Calculated properties

rev-vdW-DF2 predicts that a sheet of alpha-GeSe in Pnma (2 layers) has a mean distance to the nearest neighbour of 2.558 Å, a height between the outermost atoms of 8.145 Å and a mean spacing of the layers of 5.553 Å.
GGA-PBE gives the (0 1 0) Li2CuO2 surface in Immm (7.4 Å film) (remark: doubtful) a surface energy of 0.58 J/m².
GGA-PBE predicts that CdGeS2 in Pm has an energy of mixing from GeS and CdS in the R3m structure of -11.18 meV/atom.
MACE-MPA-0 (machine-learned potential) predicts that MgBeO2 in Cm has a transverse speed of sound in a polycrystal of 4.662 km/s and an elastic Debye temperature of 732.9 K.
PBE+D3(BJ) predicts that Al6P4SbAs in Cm (remark: doubtful) has an electron effective mass of 0.32 electron masses.
HSE06@PBE gives the (11-20) KMgAs surface in P63mc (4.5 Å film) an ionization energy of 3.42 eV.
GGA-PBE predicts that the (11-20) GaAl4PAs4 surface in R3m (8.0 Å film) has an ionization energy of 5.34 eV.
r2SCAN+D3(BJ) predicts that a neutral selenium-site vacancy (VSe) (next to 2 Sn and 1 Ti) in TiSnSe2Te2 in Pm (24-atom cell, from the pure elements) has a formation energy of 1.47 eV.
optB88-vdW predicts that the (010) surface of β-Ga2Se3 in Cc (5.8 Å film) has an electron affinity of 4.24 eV.
GGA-PBEsol predicts that nitrogen replacing carbon (NC) (next to 2 Hf and 4 Ta) in HfTaC2 in P4/mmm (25% N) has a density of states within about 0.4 eV of the Fermi level of 0.287 states/eV per atom.
rev-vdW-DF2 gives a neutral boron-site vacancy (VB) (site 2 of 2) in YSc3B8 in P6/mmm (24-atom cell) a density of states within about 0.4 eV of the Fermi level of 0.338 states/eV per atom.
DFT-LDA predicts that a neutral Zr vacancy (site 1 of 2) in HfZr3O8 in Amm2 (24-atom cell) has a net spin moment of the cell of 0.002 μB and a largest spin moment on one atom of 0.001 μB.
As measured, Si0.5Ge0.5 (alloy, amorphous) has an optical gap of 1.43 eV (film, hydrogenated a-Si,Ge:H, about 50 at.% Ge, magnetron sputtered, Tauc plot). r²SCAN predicts that a neutral germanium-on-silicon antisite (GeSi) in zinc-blende SiGe (32-atom cell) has a computed widest gap near the Fermi level of 0.773 eV and a computed gap between filled and empty levels of 0.773 eV.
When bulk CdS (wurtzite, P63mc) is measured, the band gap is 2.5 eV (bulk). HSE06@PBE gives the (11-20) wurtzite CdS surface in P63mc (6.2 Å film) a computed smallest direct gap of 2.976 eV.
PW91 predicts that a (101) film of MnFe (about 8 Å thick ({111} on the underlying cubic axes), with Pt for the outermost Mn) (remark: doubtful: the cells may be in different spin or electronic states, so their differences needn't come from the stated change) has a magnetic moment of 0.54 μB per atom.
GGA-PBEsol predicts that carbon replacing nitrogen (CN) in MgGeN2 in R-3m (1 in 14) has a substitution energy of 3.83 eV.